| Formula | Space group | Theory | Bulk-to-shear modulus ratio | Longitudinal sound velocity [km/s] | v_t [km/s] | Debye sound velocity v_D [km/s] | Debye temperature [K] | Minimum lattice thermal conductivity [W/m·K] |
|---|---|---|---|---|---|---|---|---|
| AgMnO8P2 | P-1, No. 2 | r²SCAN+U | 0.93 | 4.59 | 3.05 | 3.34 | 427 | 1.1 |